Computed values

Calculations on Mg$_{2}$Ag$_{3}$Zn (Cmmm, #65) with r2SCAN yield a unscreened plasma energy of free electrons of 7.52 eV, a least unscreened plasma energy over polarisations of 6.78 eV, a lowest plasmon of 8.09 eV, a plasmonic quality −ε1/ε2 at 633 nm of 0.88, a sunlight absorbed by an opaque piece of 20 % and a daylight through a 10 nm film of 26 %.
Calculations on CaPt$_{5}$Sn$_{2}$ (Immm, #71) with r2SCAN yield a mean Bader basin volume (Ca) of 13.9 Å³, a mean Bader basin volume (Pt) of 21.3 Å³ and a mean Bader basin volume (Sn) of 17.0 Å³.